## Pd4Au4Ag, (100) thin film, thickness ≈ 8 Å, indices referred to the ordered cell, Cu substituted for the outermost Au
SCAN+rVV10 results
work function: 4.85 eV

## IrAl5 (I4/mcm), neutral Ir interstitial, 48-atom cell, Al-rich
PET-OMAD-S (machine-learned potential) results
formation energy: 1.45 eV

## Ba2PbF6 (Immm, #71), (001) facet, film 12.8 angstroms in thickness
r2SCAN+rVV10 results
electron affinity: 0.32 eV

## In5Ga2P2As5 (Cm, #8)
r2SCAN meta-GGA results
lattice constant a: 7.257 Å
lattice constant b: 4.190 Å
lattice constant c: 24.12 Å

## Ca2RuIr3Si4 (P-4m2, #115)
MS0 results
density of states within about 0.4 eV of the Fermi level: 0.441 states/eV per atom

## In2PAs (Cm, #8), (010) facet, film 10.6 angstroms in thickness
r2SCAN meta-GGA results
surface energy: 0.64 J/m2

## PbSnSe2 (R-3m), (11-20) surface, 6.4 Å film
HSE06 hybrid DFT results
work function: 4.10 eV

## Na3LiWO5 (P-1)
HSE06 hybrid DFT results
formation energy: -2.06 eV/atom